Y2ScZnC [No. 123] by r2SCAN => Y 4d partial density of states at the Fermi level per eV per Y atom 0.76, Sc 3d partial density of states at the Fermi level per eV per Sc atom 0.71, Zn 3d partial density of states at the Fermi level per eV per Zn atom 0.012, C 2p partial density of states at the Fermi level per eV per C atom 0.076
TiFePtZn [No. 216] by r2SCAN => Ti 3d partial density of states at the Fermi level per eV per Ti atom 0.38, Fe 3d partial density of states at the Fermi level per eV per Fe atom 0.50, Pt 5d partial density of states at the Fermi level per eV per Pt atom 0.12, Zn 3d partial density of states at the Fermi level per eV per Zn atom 0.009